r²SCAN predicts that C at the Σ7 (321)[-111] symmetric tilt grain boundary in bcc Mo (most stable interstitial site, one solute atom per 0.93 nm²) (remark: this method missed its lab check) has a ΔE_seg from a bulk Mo interstitial site (negative = attractive) of -1.85 eV.

RPBE gives N at the coincidence boundary between Mo (110) and TiN (001) (interfacial solute density of one atom per 0.84 nm², 12:10 surface cells in coincidence at 26.2°, TiN side strained by -1.9% and -4.1%) (remark: not checked against measurements; an idealized interface, with no sites tried inside the TiN) a ΔE_seg for the lowest-energy segregation site, bulk Mo interstitial reference (negative = attractive) of -2.12 eV.

r²SCAN predicts that N at the coincidence interface of Mo(110) with N-terminated WC-type TaN(0001) (ground-state interstitial site, one solute per 1.05 nm² of interface, 15:14 surface-cell match, rotation angle 0.4°, TaN under 1.4% and -0.7% in-plane strain) (remark: not checked against measurements; an idealized interface, with no sites tried inside the TaN) has a ΔE_seg from a bulk Mo interstitial site (negative = attractive) of -2.15 eV.

RPBE gives O segregant at the Al-terminated Mo(110)/α-Al2O3(0001) coincidence interface (interfacial solute density of one atom per 0.77 nm², 11:4 surface cells in coincidence at 7.1°, Al2O3 side strained by 2.4% and -3.9%) (remark: not checked against measurements; an idealized interface, with no sites tried inside the Al2O3; the cell's two interfaces act on each other across the thin layer) a ΔE_seg for the lowest-energy segregation site, bulk Mo interstitial reference (negative = attractive) of -3.76 eV.

r²SCAN predicts that O at the Mo(110)/N-terminated wurtzite AlN(000-1) coincidence interface (substitutional solute on the Mo sublattice at 1.8 Å from the interfacial plane, 0.84 nm² per solute, 6:5 supercell matching, rotation 19.5°, in-plane strain in AlN of 1.4% and -0.6%) (remark: not checked against measurements; an idealized interface, with no sites tried inside the AlN; a lower, rearranged form isn't counted; the solute relaxes over 1 Å off that site) has a ΔE_seg from a bulk Mo interstitial site (negative = attractive) of -2.02 eV.

r²SCAN gives O at the Mo(110)/Ti(0001) coincidence interface (interfacial solute density of one atom per 1.05 nm², 15:14 surface cells in coincidence at 0.4°, titanium layer strained by 1.4% and -0.6%) (remark: not checked against measurements; an idealized interface, with no sites tried inside the Ti; the partner has distorted; a lower, rearranged form isn't counted) a ΔE_seg for the lowest-energy segregation site, bulk Mo interstitial reference (negative = attractive) of -4.80 eV.

RPBE gives B at the coincidence interface of Mo(110) with bcc Ta(110) (one solute atom per 0.63 nm², matched at 9:8 surface cells, rotated by 19.5°, Ta strained by 1.1% and 1.1%) (remark: not checked against measurements; an idealized interface, with no sites tried inside the Ta; an atom of the conductor has entered the other material) a ΔE_seg for the lowest-energy segregation site, bulk Mo interstitial reference (negative = attractive) of -1.73 eV.

RPBE predicts that O at the coincidence interface of Mo(110) with O-terminated α-quartz SiO2(0001) (interfacial solute density of one atom per 1.19 nm², 17:6 surface cells in coincidence at 4.7°, SiO2 side strained by -0.9% and -4.3%) (remark: not checked against measurements; an idealized interface, with no sites tried inside the SiO2; the partner has distorted) has a ΔE_seg for the lowest-energy segregation site, bulk Mo interstitial reference (negative = attractive) of -3.23 eV.

r²SCAN predicts that N at the Mo(110)/Ru(0001) coincidence interface (interfacial solute density of one atom per 1.05 nm², 15:16 surface cells in coincidence at 24.7°, ruthenium layer strained by 3% and 0.9%) (remark: not checked against measurements; an idealized interface, with no sites tried inside the Ru) has a ΔE_seg for the lowest-energy segregation site, bulk Mo interstitial reference (negative = attractive) of -0.88 eV.

r²SCAN predicts that B at the coincidence interface of Mo(110) with Si-terminated 3C-SiC(111) (most stable interstitial site, one solute atom per 0.84 nm², matched at 6:5 surface cells, rotated by 19.5°, SiC strained by 2.3% and 0.2%) (remark: not checked against measurements; an idealized interface, with no sites tried inside the SiC) has a ΔE_seg from a bulk Mo interstitial site (negative = attractive) of -2.12 eV.

GGA-PBEsol predicts that interfacial H in the Mo(110)/Si3N4(0001) coincidence interface (beta polymorph of Si3N4) (interfacial solute density of one atom per 1.05 nm², 15:2 surface cells in coincidence at 19.5°, Si3N4 side strained by 3.6% and 1.5%) (remark: not checked against measurements; an idealized interface, with no sites tried inside the Si3N4) has a ΔE_seg for the lowest-energy segregation site, bulk Mo interstitial reference (negative = attractive) of -1.02 eV.